Computed values

At the r2SCAN level, Co₁₀AlB₃ (Fm3̄m, no. 225) shows a cell volume per atom of 10 Å³/atom.